Computed values

amorphous InGaZnO4, O atom (neighbours Ga at 1.88 Å (which has 4 O), Zn at 1.99 Å (4 O), Zn at 2.11 Å (4 O), In at 2.26 Å (5 O); 1.75 Å from the defect) at an O vacancy (charge +2; the missing O was bonded to 1 In and 2 Zn; nearest metals In at 2.2 Å, Zn at 2.4 Å, Zn at 2.5 Å, Ga at 2.7 Å and Ga at 2.8 Å), 1 eV broadening, energy scale calibrated to ZnO's measured peak; LAK with a full core hole on r2SCAN geometries (remark: such values missed their lab check; a learned potential made the glass); oxygen K-edge XAS onset (0.25 Mb cross-section threshold): 532.14 eV; absorption-weighted mean photon energy ⟨E⟩ at the O K edge from 528 to 548 eV: 538.50 eV; position of the 1st of 2 absorption peaks at the O K edge: 534.0 eV; O K-edge NEXAFS peak energy (2nd peak out of 2): 544.3 eV